Relaxed structures from a DFT study of Cr on Mo's site beside an adatom of H in free-standing monolayer 2H-MoSe2

They can include metastable forms and reference structures, such as a clean host or a free molecule. Learned potentials proposed many of the starting structures, and made any amorphous part.

A slab (CrHMo35Se72, charge -1, net moment 2 μB), relaxed in r2SCAN+rVV10:
109
Lattice="19.822 0 0 -9.911 17.1663 0 0 0 19" pbc="T T F"
Se 8.158 16.167 7.635
Se 0.016 1.916 7.711
Se 6.612 1.902 7.749
Se 9.904 1.908 7.712
Se 13.2 1.907 7.69
Se 16.51 1.908 7.685
Se -1.647 4.78 7.692
Se 1.669 4.762 7.723
Se 4.961 4.763 7.742
Se 8.258 4.772 7.725
Se 11.559 4.778 7.708
Se 14.864 4.779 7.696
Se -3.305 7.638 7.708
Se 0.004 7.625 7.715
Se 3.308 7.626 7.722
Se 6.612 7.635 7.728
Se 9.913 7.643 7.724
Se 13.211 7.645 7.715
Se -4.961 10.506 7.73
Se -1.657 10.491 7.716
Se 1.647 10.482 7.713
Se 4.954 10.484 7.718
Se 8.27 10.506 7.734
Se 11.562 10.515 7.747
Se -0.011 13.342 7.713
Se 3.287 13.334 7.701
Se 6.599 13.334 7.718
Se -3.317 13.359 7.75
Se -1.654 16.205 7.723
Se 1.63 16.201 7.698
Se 4.895 16.189 7.67
Se 3.336 1.878 7.785
Se -6.619 13.389 7.786
Se 9.952 13.389 7.773
Se -4.955 16.215 7.774
Se -8.326 16.305 7.999
Cr 19.492 0.055 9.241
Mo -1.663 2.881 9.339
Mo 14.856 2.862 9.34
Mo 6.528 17.14 9.322
Mo 3.279 17.158 9.347
Mo 1.712 2.887 9.4
Mo 4.978 2.87 9.416
Mo 8.273 2.865 9.384
Mo 11.563 2.863 9.358
Mo -3.301 5.725 9.355
Mo 0.001 5.717 9.369
Mo 3.302 5.733 9.388
Mo 6.615 5.732 9.386
Mo 9.915 5.73 9.374
Mo 13.216 5.728 9.361
Mo -4.953 8.585 9.373
Mo -1.651 8.582 9.368
Mo 1.653 8.582 9.373
Mo 4.953 8.586 9.38
Mo 8.262 8.593 9.384
Mo 11.565 8.591 9.384
Mo -6.596 11.446 9.407
Mo -3.298 11.438 9.388
Mo -0.001 11.438 9.372
Mo 3.296 11.438 9.369
Mo 6.596 11.437 9.381
Mo 9.906 11.459 9.408
Mo -4.94 14.311 9.436
Mo -1.64 14.3 9.386
Mo 1.644 14.296 9.362
Mo 4.928 14.3 9.355
Mo 8.236 14.297 9.378
Mo -3.268 17.151 9.408
Mo 0.005 17.162 9.369
Mo 3.429 0.025 9.512
Mo -8.239 14.284 9.493
Se -0.001 1.879 10.979
Se 9.929 1.907 11.026
Se 13.217 1.904 11.003
Se 16.509 1.895 10.979
Se -1.656 4.756 11.016
Se 1.647 4.783 11.049
Se 8.271 4.776 11.037
Se 11.572 4.768 11.019
Se 14.87 4.76 11.006
Se -3.3 7.62 11.022
Se -0.003 7.623 11.024
Se 3.301 7.637 11.04
Se 6.609 7.639 11.039
Se 9.915 7.632 11.036
Se 13.221 7.625 11.028
Se -4.941 10.473 11.046
Se -1.643 10.478 11.034
Se 1.649 10.486 11.029
Se 4.944 10.491 11.036
Se 8.248 10.494 11.047
Se 0.011 13.341 11.032
Se 3.292 13.347 11.021
Se 6.576 13.352 11.025
Se -1.609 16.203 11.048
Se 1.652 16.206 11.019
Se 4.917 16.207 11.011
Se 8.194 16.227 10.978
Se 6.643 1.912 11.056
Se 3.333 1.96 11.1
Se 4.966 4.793 11.051
Se 11.561 10.487 11.053
Se -6.566 13.306 11.104
Se -3.273 13.334 11.057
Se 9.875 13.363 11.079
Se -4.837 16.2 11.127
H -9.195 16.916 11.154
Se -7.957 16.092 11.365

A slab (CrHMo35Se72, charge -1, net moment 2 μB), relaxed in r2SCAN+rVV10:
109
Lattice="19.822 0 0 -9.911 17.1663 0 0 0 19" pbc="T T F"
Se 6.603 1.902 7.239
Se 9.907 1.904 7.239
Se 16.504 1.934 7.245
Se -1.656 4.791 7.237
Se 1.649 4.786 7.234
Se 4.949 4.766 7.239
Se 8.255 4.765 7.239
Se 11.56 4.766 7.242
Se 14.863 4.775 7.247
Se -3.303 7.637 7.238
Se 0 7.638 7.24
Se 3.301 7.634 7.236
Se 6.603 7.626 7.238
Se 9.909 7.626 7.24
Se 13.216 7.628 7.241
Se -4.948 10.486 7.237
Se -1.647 10.492 7.237
Se 1.652 10.494 7.236
Se 4.949 10.486 7.236
Se 8.251 10.485 7.249
Se 11.569 10.482 7.245
Se -6.589 13.336 7.235
Se -3.295 13.346 7.239
Se 0.004 13.349 7.236
Se 6.599 13.34 7.221
Se 9.927 13.324 7.241
Se 3.309 13.354 7.25
Se -4.941 16.2 7.232
Se -1.648 16.207 7.236
Se 1.646 16.208 7.238
Se 4.941 16.21 7.222
Se -0.006 1.929 7.274
Se 3.293 1.901 7.25
Se 13.207 1.901 7.252
Se -8.246 16.197 7.274
Se 8.363 16.274 7.401
Mo 16.4 0.049 8.908
Cr 0.211 0.124 8.905
Mo 1.66 2.907 8.903
Mo 4.954 2.859 8.896
Mo 8.255 2.856 8.894
Mo 11.553 2.859 8.899
Mo 14.854 2.872 8.906
Mo 18.119 2.917 8.909
Mo -3.302 5.742 8.901
Mo 0 5.737 8.899
Mo 3.3 5.734 8.895
Mo 6.602 5.719 8.894
Mo 9.907 5.719 8.896
Mo 13.209 5.725 8.899
Mo -4.952 8.585 8.897
Mo -1.652 8.591 8.896
Mo 1.652 8.591 8.895
Mo 4.951 8.582 8.895
Mo 8.253 8.574 8.897
Mo 11.564 8.575 8.897
Mo -6.589 11.435 8.899
Mo -3.297 11.439 8.896
Mo 0.003 11.445 8.895
Mo 3.301 11.438 8.896
Mo 6.584 11.443 8.9
Mo 9.915 11.427 8.903
Mo 8.247 14.178 8.905
Mo 11.584 14.231 8.906
Mo -4.942 14.297 8.898
Mo -1.644 14.3 8.895
Mo 1.646 14.305 8.897
Mo 4.969 14.312 8.9
Mo -6.563 17.149 8.902
Mo 3.291 17.145 8.902
Mo -3.295 17.156 8.894
Mo -0.003 17.162 8.896
Se 8.363 16.271 10.297
Se 0.005 1.945 10.542
Se 3.302 1.904 10.549
Se 6.604 1.902 10.549
Se 4.95 4.767 10.55
Se 8.253 4.764 10.549
Se 3.305 13.351 10.546
Se -8.225 16.197 10.539
Se 9.903 1.904 10.553
Se 13.199 1.903 10.553
Se 16.499 1.943 10.572
Se -1.655 4.801 10.569
Se 1.654 4.794 10.563
Se 11.557 4.767 10.553
Se 14.86 4.783 10.556
Se -3.302 7.641 10.558
Se 0.001 7.642 10.554
Se 3.301 7.635 10.553
Se 6.601 7.624 10.552
Se 9.908 7.625 10.552
Se 13.215 7.63 10.554
Se -4.945 10.486 10.557
Se -1.647 10.493 10.554
Se 1.651 10.493 10.555
Se 4.945 10.481 10.557
Se 8.248 10.478 10.551
Se 11.573 10.477 10.554
Se -6.581 13.332 10.567
Se -3.292 13.345 10.553
Se 0.002 13.348 10.555
Se 6.592 13.331 10.581
Se 9.933 13.314 10.57
Se -4.932 16.2 10.562
Se -1.649 16.206 10.553
Se 1.638 16.206 10.558
Se 4.929 16.206 10.584
H 8.258 16.205 11.779

A slab (CrHMo35Se72, charge -1, net moment 4 μB), relaxed in r2SCAN+rVV10:
109
Lattice="19.822 0 0 -9.911 17.1663 0 0 0 19" pbc="T T F"
Se -8.141 16.143 7.14
Se 3.323 1.911 7.219
Se 6.628 1.906 7.244
Se -0.014 1.955 7.229
Se 1.653 4.797 7.234
Se 4.962 4.779 7.247
Se -1.664 4.852 7.204
Se -4.895 16.191 7.221
Se 9.924 1.903 7.271
Se 13.225 1.889 7.303
Se 8.269 4.771 7.263
Se 11.572 4.76 7.282
Se 14.872 4.752 7.287
Se -3.314 7.646 7.271
Se 3.307 7.642 7.258
Se 6.613 7.636 7.27
Se 9.912 7.631 7.278
Se 13.213 7.627 7.278
Se 0.002 7.655 7.258
Se -4.957 10.489 7.269
Se -1.651 10.495 7.265
Se 1.652 10.498 7.271
Se 4.955 10.496 7.284
Se 8.256 10.501 7.3
Se 11.553 10.494 7.286
Se -6.6 13.326 7.267
Se -3.291 13.338 7.257
Se 0.005 13.345 7.272
Se 3.301 13.344 7.307
Se 6.609 13.372 7.346
Se 9.866 13.368 7.319
Se -1.633 16.201 7.256
Se 1.644 16.201 7.291
Se 4.906 16.174 7.299
Se 16.539 1.84 7.369
Se 8.311 16.3 7.584
Cr 0.391 0.062 8.744
Mo 1.673 2.884 8.868
Mo 4.966 2.859 8.887
Mo 8.264 2.859 8.915
Mo 11.562 2.852 8.941
Mo -1.641 3.036 8.904
Mo -3.296 5.743 8.928
Mo -0.006 5.746 8.904
Mo 3.302 5.73 8.903
Mo 6.609 5.721 8.914
Mo 9.913 5.72 8.929
Mo 13.222 5.723 8.936
Mo -4.959 8.592 8.932
Mo -1.652 8.595 8.922
Mo 1.654 8.591 8.92
Mo 4.953 8.579 8.928
Mo 8.26 8.579 8.938
Mo 11.563 8.58 8.937
Mo -6.599 11.435 8.934
Mo -3.302 11.441 8.924
Mo -0.005 11.442 8.929
Mo 3.292 11.428 8.946
Mo -8.246 14.288 8.918
Mo -4.936 14.302 8.906
Mo -1.65 14.298 8.921
Mo 1.633 14.293 8.949
Mo -6.54 17.146 8.859
Mo -3.283 17.159 8.902
Mo -0.012 17.161 8.931
Mo 14.859 2.863 8.96
Mo 6.59 11.429 8.962
Mo 9.915 11.444 8.959
Mo 4.919 14.293 8.995
Mo 3.27 17.143 8.971
Mo 8.245 14.25 9.05
Mo 6.419 17.063 9.055
Se -0.026 1.844 10.453
Se 3.304 1.895 10.521
Se 1.649 4.756 10.55
Se -8.225 16.236 10.517
Se 6.602 1.905 10.557
Se 9.899 1.906 10.586
Se 13.206 1.91 10.612
Se 16.562 1.927 10.58
Se -1.636 4.839 10.619
Se 4.949 4.757 10.556
Se 8.254 4.763 10.575
Se 11.564 4.768 10.588
Se 14.877 4.779 10.596
Se -3.303 7.646 10.584
Se 0.005 7.638 10.572
Se 3.297 7.617 10.575
Se 6.603 7.615 10.582
Se 9.912 7.621 10.591
Se 13.218 7.629 10.592
Se -4.949 10.494 10.591
Se -1.655 10.491 10.585
Se 1.637 10.477 10.592
Se 4.937 10.461 10.604
Se 8.26 10.474 10.606
Se 11.575 10.482 10.599
Se -0.021 13.34 10.594
Se 3.26 13.316 10.621
Se 9.956 13.34 10.633
Se -6.588 13.356 10.573
Se -3.304 13.35 10.576
Se -4.935 16.213 10.557
Se -1.663 16.207 10.579
Se 1.6 16.201 10.608
Se 6.564 13.289 10.651
Se 4.81 16.163 10.716
Se 8.148 16.169 10.79
H 7.283 15.598 11.86

A slab (CrHMo35Se72, charge -1, net moment 4 μB), relaxed in r2SCAN+rVV10:
109
Lattice="19.822 0 0 -9.911 17.1663 0 0 0 19" pbc="T T F"
Se 0.008 2.021 7.619
Se 8.161 16.15 7.639
Se 9.894 1.905 7.72
Se 13.19 1.907 7.69
Se 16.492 1.927 7.661
Se -1.661 4.819 7.677
Se 1.672 4.791 7.713
Se 4.955 4.753 7.748
Se 8.25 4.764 7.733
Se 11.549 4.776 7.711
Se 14.853 4.789 7.693
Se 0.005 7.644 7.712
Se 3.31 7.632 7.724
Se 6.61 7.627 7.733
Se 9.91 7.638 7.734
Se 13.208 7.645 7.722
Se -3.306 7.652 7.707
Se -4.951 10.5 7.744
Se -1.652 10.498 7.723
Se 1.651 10.489 7.715
Se 4.955 10.478 7.722
Se 8.277 10.499 7.744
Se -0.007 13.345 7.721
Se 3.288 13.338 7.705
Se 6.577 13.312 7.697
Se -1.655 16.201 7.736
Se 1.629 16.202 7.701
Se 4.902 16.197 7.671
Se 3.316 1.853 7.802
Se 6.599 1.89 7.763
Se 11.572 10.508 7.76
Se -6.586 13.36 7.791
Se -3.309 13.356 7.769
Se 9.956 13.386 7.807
Se -4.96 16.197 7.794
Se -8.367 16.275 8.09
Cr 19.445 0.253 9.184
Mo 16.45 0.007 9.307
Mo 14.851 2.868 9.332
Mo 18.131 2.914 9.311
Mo 3.28 17.159 9.347
Mo 1.679 2.915 9.382
Mo 4.961 2.862 9.424
Mo 8.262 2.858 9.393
Mo 11.556 2.862 9.361
Mo -3.309 5.742 9.351
Mo -0.002 5.735 9.36
Mo 3.301 5.739 9.39
Mo 6.608 5.724 9.393
Mo 9.908 5.723 9.381
Mo 13.208 5.727 9.363
Mo -4.95 8.58 9.381
Mo -1.649 8.589 9.371
Mo 1.656 8.589 9.376
Mo 4.955 8.583 9.385
Mo 8.257 8.585 9.392
Mo 11.565 8.585 9.395
Mo -6.582 11.43 9.428
Mo -3.287 11.433 9.402
Mo 0.006 11.44 9.379
Mo 3.3 11.439 9.373
Mo 6.596 11.437 9.384
Mo 9.917 11.443 9.422
Mo -1.63 14.299 9.4
Mo 1.648 14.301 9.367
Mo 4.939 14.297 9.353
Mo 8.186 14.256 9.369
Mo -3.27 17.139 9.424
Mo 0.006 17.159 9.377
Mo -8.159 14.215 9.533
Mo -4.932 14.292 9.462
Mo -6.475 17.161 9.54
Se 8.232 16.209 10.94
Se -0.025 1.917 10.967
Se 9.925 1.905 11.033
Se 13.217 1.906 11.001
Se 16.508 1.915 10.971
Se -1.664 4.773 11.004
Se 1.639 4.797 11.043
Se 8.263 4.769 11.044
Se 11.567 4.764 11.024
Se 14.866 4.764 11.002
Se -3.296 7.621 11.028
Se -0.001 7.63 11.025
Se 3.3 7.64 11.044
Se 6.605 7.631 11.047
Se 9.91 7.624 11.044
Se 13.22 7.617 11.036
Se -1.631 10.477 11.045
Se 1.656 10.489 11.036
Se 4.945 10.488 11.039
Se 0.024 13.341 11.042
Se 6.559 13.341 11.04
Se 3.3 13.352 11.021
Se 1.661 16.209 11.024
Se 4.94 16.22 11
Se 6.628 1.907 11.064
Se 3.297 1.957 11.094
Se 4.955 4.786 11.056
Se -4.925 10.455 11.061
Se 8.246 10.486 11.054
Se 11.566 10.474 11.071
Se -3.253 13.325 11.075
Se 9.861 13.359 11.078
Se -1.602 16.202 11.061
H -9.233 16.794 11.095
Se -6.519 13.261 11.161
Se -4.828 16.188 11.155
Se -7.958 16.06 11.381

A slab (CrHMo35Se72, charge -1, net moment 2 μB), relaxed in HSE06:
109
Lattice="19.6876 0 0 -9.8438 17.05 0 0 0 19" pbc="T T F"
Se 8.083 16.046 7.638
Se 0.014 1.929 7.703
Se 9.835 1.896 7.722
Se 13.106 1.895 7.699
Se 16.393 1.897 7.694
Se 1.658 4.744 7.726
Se 8.2 4.74 7.734
Se 11.477 4.746 7.716
Se 14.76 4.749 7.703
Se -1.641 4.759 7.697
Se -3.284 7.591 7.715
Se 0.002 7.58 7.722
Se 3.285 7.578 7.73
Se 6.565 7.583 7.737
Se 9.843 7.591 7.733
Se 13.119 7.594 7.723
Se -4.926 10.434 7.739
Se -1.645 10.423 7.725
Se 1.635 10.414 7.722
Se 4.918 10.413 7.727
Se 8.212 10.434 7.743
Se 3.263 13.244 7.711
Se 6.548 13.239 7.727
Se -0.011 13.253 7.722
Se -1.639 16.094 7.733
Se 1.617 16.092 7.707
Se 4.854 16.079 7.679
Se 3.309 1.862 7.802
Se 6.566 1.888 7.759
Se 4.925 4.731 7.751
Se 11.484 10.444 7.756
Se -6.567 13.293 7.795
Se -3.292 13.267 7.76
Se 9.885 13.3 7.788
Se -4.91 16.1 7.782
Se -8.255 16.186 8.008
Cr 19.349 0.075 9.239
Mo 14.751 2.845 9.34
Mo -1.661 2.876 9.336
Mo 3.252 17.042 9.349
Mo 6.475 17.025 9.323
Mo 8.215 2.846 9.386
Mo 11.482 2.845 9.36
Mo 1.688 2.888 9.398
Mo 4.944 2.852 9.419
Mo -3.282 5.693 9.355
Mo -0.002 5.687 9.368
Mo 3.28 5.699 9.389
Mo 6.568 5.693 9.388
Mo 9.845 5.691 9.376
Mo 13.123 5.691 9.361
Mo -4.921 8.528 9.374
Mo -1.641 8.527 9.369
Mo 1.641 8.527 9.375
Mo 4.919 8.529 9.382
Mo 8.205 8.534 9.386
Mo 11.485 8.532 9.385
Mo -6.55 11.365 9.41
Mo -3.274 11.359 9.39
Mo -0.001 11.361 9.374
Mo 3.273 11.361 9.372
Mo 6.549 11.357 9.383
Mo 9.838 11.38 9.41
Mo -4.902 14.209 9.441
Mo -1.627 14.203 9.389
Mo 1.632 14.2 9.365
Mo 4.89 14.202 9.358
Mo 8.17 14.194 9.381
Mo -3.24 17.034 9.411
Mo 0.005 17.046 9.371
Mo 3.421 0.007 9.517
Mo -8.172 14.176 9.499
Se -0.009 1.886 10.977
Se 9.861 1.895 11.022
Se 13.125 1.894 10.998
Se 16.394 1.886 10.97
Se -1.649 4.733 11.008
Se 8.213 4.744 11.032
Se 11.491 4.737 11.013
Se 14.766 4.73 10.999
Se 1.634 4.763 11.044
Se 4.93 4.762 11.046
Se -3.279 7.571 11.016
Se -0.004 7.576 11.019
Se 3.277 7.589 11.034
Se 6.563 7.587 11.034
Se 9.846 7.58 11.031
Se 13.129 7.573 11.022
Se -4.906 10.4 11.041
Se -1.631 10.408 11.03
Se 1.637 10.416 11.025
Se 4.908 10.419 11.032
Se 8.19 10.421 11.043
Se 11.482 10.414 11.048
Se 0.012 13.25 11.029
Se 3.268 13.256 11.017
Se 6.525 13.257 11.022
Se -1.594 16.093 11.045
Se 1.64 16.097 11.015
Se 4.877 16.099 11.007
Se 8.121 16.107 10.98
Se 3.303 1.949 11.087
Se 6.596 1.9 11.052
Se -6.513 13.207 11.104
Se -3.246 13.24 11.054
Se 9.805 13.27 11.073
Se -4.79 16.085 11.129
H -9.132 16.776 11.197
Se -7.884 15.971 11.362

A slab (CrHMo35Se72, charge -1, net moment 4 μB), relaxed in HSE06:
109
Lattice="19.6876 0 0 -9.8438 17.05 0 0 0 19" pbc="T T F"
Se -8.067 16.023 7.145
Se 3.303 1.901 7.23
Se -0.013 1.958 7.232
Se -1.651 4.83 7.209
Se 1.645 4.773 7.243
Se -4.855 16.081 7.231
Se 6.587 1.894 7.254
Se 9.858 1.891 7.28
Se 13.137 1.876 7.313
Se 4.931 4.749 7.256
Se 8.215 4.74 7.272
Se 11.495 4.729 7.291
Se 14.773 4.721 7.296
Se -3.291 7.598 7.28
Se 0.003 7.609 7.266
Se 3.286 7.593 7.266
Se 6.57 7.586 7.279
Se 9.847 7.58 7.286
Se 13.125 7.577 7.287
Se -4.922 10.418 7.278
Se -1.64 10.426 7.273
Se 1.641 10.428 7.279
Se 4.921 10.424 7.293
Se 8.201 10.429 7.309
Se 11.476 10.422 7.294
Se -6.549 13.233 7.276
Se -3.266 13.248 7.266
Se 0.004 13.256 7.28
Se 3.276 13.252 7.315
Se 9.8 13.28 7.331
Se -1.62 16.092 7.265
Se 1.631 16.092 7.299
Se 4.864 16.061 7.304
Se 16.429 1.826 7.384
Se 6.558 13.276 7.352
Se 8.241 16.181 7.586
Cr 0.392 0.071 8.747
Mo 4.937 2.842 8.89
Mo 8.211 2.842 8.917
Mo 11.484 2.833 8.943
Mo 1.669 2.875 8.869
Mo -1.626 3.033 8.907
Mo -3.274 5.71 8.93
Mo -0.003 5.716 8.906
Mo 3.283 5.697 8.905
Mo 6.568 5.684 8.916
Mo 9.848 5.682 8.931
Mo 13.133 5.686 8.938
Mo -4.925 8.536 8.933
Mo -1.64 8.54 8.924
Mo 1.644 8.536 8.921
Mo 4.921 8.521 8.929
Mo 8.205 8.521 8.94
Mo 11.486 8.523 8.938
Mo -6.553 11.356 8.935
Mo -3.278 11.365 8.926
Mo -0.004 11.366 8.931
Mo 3.269 11.351 8.948
Mo -8.179 14.19 8.92
Mo -4.898 14.204 8.908
Mo -1.638 14.202 8.923
Mo -6.487 17.031 8.862
Mo -3.256 17.044 8.904
Mo -0.012 17.046 8.933
Mo 14.756 2.847 8.962
Mo 6.544 11.35 8.964
Mo 9.849 11.366 8.959
Mo 1.62 14.196 8.951
Mo 4.881 14.19 8.996
Mo 3.244 17.026 8.973
Mo 8.176 14.146 9.05
Mo 6.36 16.943 9.058
Se -0.019 1.846 10.454
Se 3.284 1.886 10.514
Se 1.641 4.732 10.544
Se 4.918 4.727 10.55
Se -8.15 16.114 10.52
Se 6.56 1.894 10.552
Se 9.833 1.894 10.581
Se 13.117 1.898 10.606
Se 16.453 1.918 10.571
Se 8.201 4.732 10.57
Se 11.487 4.737 10.583
Se 14.777 4.75 10.591
Se -1.624 4.818 10.618
Se -3.28 7.598 10.579
Se 0.007 7.591 10.567
Se 3.277 7.568 10.57
Se 6.56 7.565 10.577
Se 9.846 7.57 10.586
Se 13.129 7.579 10.586
Se -4.914 10.423 10.586
Se -1.644 10.421 10.58
Se 1.625 10.408 10.587
Se 4.903 10.389 10.599
Se 8.205 10.403 10.6
Se 11.498 10.411 10.593
Se 3.234 13.224 10.616
Se 6.512 13.194 10.648
Se -6.537 13.262 10.569
Se -3.279 13.26 10.572
Se -0.021 13.25 10.589
Se 9.89 13.251 10.622
Se -4.895 16.104 10.553
Se -1.65 16.098 10.575
Se 1.587 16.091 10.604
Se 4.767 16.047 10.714
Se 8.083 16.055 10.775
H 7.233 15.491 11.855

A slab (CrHMo35Se72, charge -1, net moment 4 μB), relaxed in HSE06:
109
Lattice="19.6876 0 0 -9.8438 17.05 0 0 0 19" pbc="T T F"
Se 0.002 2.027 7.621
Se 8.093 16.032 7.645
Se 9.824 1.894 7.729
Se 13.096 1.897 7.7
Se 16.378 1.918 7.673
Se 8.191 4.733 7.742
Se 11.468 4.745 7.721
Se -1.655 4.797 7.686
Se 1.658 4.771 7.719
Se 14.749 4.76 7.703
Se -3.287 7.604 7.716
Se 0.002 7.598 7.721
Se 3.286 7.584 7.733
Se 6.563 7.577 7.742
Se 9.84 7.587 7.743
Se 13.115 7.594 7.732
Se -1.642 10.43 7.732
Se 1.638 10.42 7.725
Se 4.919 10.409 7.731
Se 3.263 13.249 7.715
Se 6.527 13.22 7.706
Se -0.008 13.256 7.73
Se -1.643 16.092 7.745
Se 1.616 16.095 7.71
Se 4.863 16.089 7.68
Se 3.287 1.837 7.817
Se 6.55 1.878 7.772
Se 4.917 4.722 7.756
Se -4.919 10.429 7.753
Se 8.219 10.428 7.754
Se 11.492 10.436 7.769
Se -6.54 13.267 7.799
Se -3.286 13.265 7.778
Se 9.885 13.295 7.818
Se -4.918 16.083 7.801
Se -8.295 16.157 8.093
Cr 19.32 0.253 9.185
Mo 16.328 0.01 9.309
Mo 14.746 2.851 9.335
Mo 18 2.906 9.314
Mo 3.254 17.044 9.349
Mo 4.925 2.846 9.426
Mo 8.204 2.84 9.395
Mo 11.474 2.845 9.364
Mo 1.656 2.915 9.382
Mo -3.29 5.71 9.353
Mo -0.006 5.705 9.363
Mo 3.278 5.705 9.392
Mo 6.559 5.687 9.395
Mo 9.838 5.685 9.383
Mo 13.115 5.69 9.366
Mo -4.92 8.523 9.383
Mo -1.641 8.535 9.374
Mo 1.642 8.535 9.378
Mo 4.92 8.527 9.387
Mo 8.199 8.527 9.394
Mo 11.484 8.527 9.397
Mo -6.539 11.35 9.43
Mo -3.266 11.356 9.404
Mo 0.005 11.365 9.381
Mo 3.275 11.364 9.375
Mo 6.548 11.36 9.386
Mo 9.849 11.363 9.424
Mo -1.62 14.203 9.402
Mo 1.635 14.206 9.369
Mo 4.902 14.201 9.356
Mo 8.124 14.156 9.372
Mo -3.245 17.024 9.426
Mo 0.005 17.045 9.379
Mo -8.099 14.114 9.538
Mo -4.896 14.192 9.465
Mo -6.42 17.03 9.544
Se 8.163 16.095 10.939
Se -0.032 1.922 10.969
Se 9.855 1.895 11.028
Se 13.123 1.896 10.996
Se 16.393 1.905 10.964
Se 8.204 4.738 11.039
Se 11.485 4.733 11.019
Se 14.762 4.734 10.997
Se -1.658 4.75 11
Se 1.624 4.775 11.041
Se -3.277 7.574 11.023
Se -0.004 7.584 11.021
Se 3.276 7.592 11.039
Se 6.558 7.58 11.042
Se 9.84 7.572 11.039
Se 13.128 7.566 11.031
Se -1.621 10.408 11.04
Se 1.643 10.421 11.031
Se 4.909 10.418 11.035
Se 8.188 10.415 11.049
Se 6.509 13.249 11.036
Se 0.022 13.252 11.037
Se 3.275 13.264 11.017
Se 1.647 16.101 11.02
Se 4.901 16.112 10.996
Se 3.267 1.946 11.085
Se 6.58 1.896 11.059
Se 4.918 4.756 11.051
Se -4.893 10.385 11.056
Se 11.487 10.402 11.066
Se -3.229 13.234 11.071
Se 9.786 13.267 11.073
Se -1.59 16.093 11.057
H -9.163 16.674 11.143
Se -6.471 13.166 11.158
Se -4.784 16.073 11.155
Se -7.886 15.939 11.379

A slab (CrHMo35Se72, charge -2, net moment 3 μB), relaxed in r2SCAN+rVV10:
109
Lattice="19.822 0 0 -9.911 17.1663 0 0 0 19" pbc="T T F"
Se 3.307 1.908 7.229
Se 6.62 1.9 7.248
Se -0.008 2.02 7.177
Se 1.656 4.829 7.222
Se 4.956 4.781 7.248
Se -8.166 16.148 7.178
Se -4.901 16.184 7.222
Se 9.92 1.901 7.273
Se 13.217 1.891 7.304
Se 16.504 1.869 7.322
Se -1.669 4.8 7.258
Se 8.263 4.77 7.267
Se 11.567 4.763 7.283
Se 14.867 4.759 7.292
Se -3.308 7.637 7.274
Se 6.607 7.639 7.273
Se 9.91 7.634 7.283
Se 13.214 7.628 7.283
Se -0.004 7.652 7.262
Se 3.304 7.653 7.26
Se -4.95 10.482 7.274
Se -1.648 10.492 7.27
Se 1.653 10.501 7.274
Se 4.95 10.5 7.286
Se 8.247 10.499 7.304
Se 11.556 10.494 7.292
Se -6.589 13.32 7.259
Se -3.286 13.335 7.263
Se 0.011 13.346 7.274
Se 3.313 13.356 7.309
Se 6.605 13.362 7.325
Se 9.872 13.355 7.322
Se -1.63 16.199 7.26
Se 1.658 16.201 7.286
Se 4.963 16.203 7.324
Se 8.376 16.279 7.578
Cr 0.372 0.215 8.733
Mo 1.663 2.936 8.862
Mo 4.958 2.861 8.886
Mo 8.258 2.856 8.916
Mo 11.557 2.856 8.941
Mo 18.13 2.917 8.918
Mo -3.3 5.742 8.935
Mo 0.003 5.744 8.909
Mo 3.3 5.744 8.904
Mo 6.603 5.722 8.916
Mo 9.91 5.72 8.931
Mo 13.214 5.723 8.939
Mo -4.951 8.585 8.936
Mo -1.653 8.592 8.928
Mo 1.649 8.594 8.923
Mo 4.948 8.584 8.93
Mo 8.253 8.579 8.941
Mo 11.564 8.58 8.94
Mo -6.587 11.436 8.935
Mo -3.296 11.437 8.928
Mo -0.001 11.443 8.932
Mo 3.293 11.436 8.947
Mo 11.59 14.239 8.918
Mo -4.934 14.296 8.91
Mo -1.643 14.296 8.923
Mo 1.64 14.298 8.947
Mo -6.536 17.136 8.862
Mo -3.286 17.151 8.904
Mo -0.002 17.158 8.93
Mo 16.413 0.005 9.045
Mo 14.859 2.861 8.96
Mo 6.577 11.435 8.964
Mo 9.908 11.435 8.96
Mo 8.214 14.21 9.045
Mo 4.944 14.298 8.99
Mo 3.281 17.143 8.964
Se 0.013 1.902 10.493
Se 3.289 1.898 10.508
Se -8.258 16.225 10.493
Se 6.593 1.901 10.555
Se 9.896 1.903 10.584
Se 13.198 1.906 10.607
Se 16.525 1.954 10.624
Se -1.639 4.793 10.584
Se 1.655 4.78 10.562
Se 4.944 4.757 10.555
Se 8.248 4.761 10.574
Se 11.558 4.768 10.591
Se 14.868 4.782 10.598
Se -3.298 7.639 10.593
Se 0.001 7.635 10.577
Se 3.296 7.626 10.578
Se 6.597 7.617 10.584
Se 9.909 7.623 10.591
Se 13.217 7.63 10.593
Se -4.944 10.489 10.593
Se -1.651 10.49 10.589
Se 1.639 10.483 10.594
Se 4.932 10.466 10.607
Se 8.251 10.475 10.607
Se 11.577 10.483 10.598
Se -6.58 13.349 10.584
Se -3.298 13.349 10.577
Se -0.012 13.343 10.595
Se 3.275 13.334 10.615
Se 9.955 13.331 10.625
Se -4.944 16.208 10.562
Se -1.658 16.206 10.578
Se 1.619 16.203 10.607
Se 6.555 13.289 10.671
Se 4.876 16.197 10.671
Se 8.207 16.181 10.743
H 7.315 15.666 11.823
